Y4Au9Al13 (P-6m2)
functional: r2SCAN meta-GGA
Y 4d contribution to N(E_F) in states per eV per Y atom: 0.70
Au 5d contribution to N(E_F) in states per eV per Au atom: 0.078
Al 3p contribution to N(E_F) in states per eV per Al atom: 0.29

MoSCl (F-43m)
functional: r2SCAN meta-GGA
atomic volume: 19.4 Å³/atom